Computed values

## α-quartz SiO2 (P3221), Ir on Si's site, charge -3, spin 1, about C1 symmetry, nucleus: O with 1 Si at 1.56 Å and 1 Ir at 2.18 Å, 2.18 Å from the atom with the most spin
HSE06 results
remark: the ground state is unsure
PAW-sphere p spin population of the atom: 0.114 electrons

## monoclinic HfO2 (P21/c, monoclinic), nitrogen substitutional on oxygen complexed with a fluorine interstitial defect (N_{O}–F_{i}), charge -1, spin 1/2, on the O site with 3 Hf at a mean 2.08 Å, about C1 symmetry, nucleus: O with 3 Hf at 2.04 to 2.09 Å, 2.44 Å from the atom with the most spin
HSE06 results
remark: this charge is never the stable one
PAW-sphere p spin population of the atom: 0.057 electrons

## β-Si3N4, titanium substitutional on silicon complexed with a hydrogen interstitial defect (Ti_{Si}–H_{i}), charge 0, spin 1/2, about Cs symmetry, nucleus: N with 2 Si at 1.67 Å and 1 Ti at 1.91 Å, 1.91 Å from the atom with the most spin
HSE06 results
PAW-sphere p spin population of the atom: -0.003 electrons